Calculated properties

| crystal | symmetry | theory | result |
|---|---|---|---|
| GaKSSe | R3m | rVV10 | formation energy per atom -0.85 eV/atom |
| pyrochlore Lu2Ti2O7 | Fd-3m | r2SCAN+D3(BJ)-ATM | ε(0) 220.3 |